Simulation summary

SevenNet-l3i5 (machine-learned potential) predicts that Cu4InGa3O8 (P-3m1, trigonal) (remark: without LO-TO splitting) has an ω_max(Γ) of 701 1/cm.

PBE gives Ta4Co2B (Fd-3m, cubic) a formation energy per atom of -0.3 eV per atom.

PBEsol predicts that CoPd2Ni (Cm) has a density of electronic states g(E) within roughly 0.2 eV on either side of the Fermi level of 1.139 states/eV per atom, an average Fermi velocity of 2.717 10⁵ m/s, a spin polarization P close to the Fermi level of -73.75 % and a maximum local spin moment of 1.935 μB.

PBEsol predicts that Fe2CoPtNi8 (Amm2, orthorhombic) has a density of electronic states g(E) within roughly 0.4 eV on either side of the Fermi level of 1.071 states/eV per atom, a spin polarization P close to the Fermi level of -51.07 % and a maximum local spin moment of 2.779 μB.

LDA predicts that MgZn4O5 (Cm) (remark: doubtful: it includes the strain energy of another functional's geometry) has a formation energy per atom of -1.9 eV per atom.

revTPSS gives BaHfNi4Al6 (P6/mmm, hexagonal) (under uniaxial strain of -3% in the [1-100] direction) a density of electronic states g(E) within roughly 0.4 eV on either side of the Fermi level of 0.554 states/eV per atom.

vdW-DF-C09 gives Ni3Ag4 (I4/mmm, tetragonal) a density of electronic states g(E) within roughly 0.2 eV on either side of the Fermi level of 0.923 states/eV per atom, a spin polarization P close to the Fermi level of -39.20 % and a maximum local spin moment of 0.508 μB.

LDA gives YInAl2N4 (C2/m, monoclinic) a me* of 0.48 mₑ.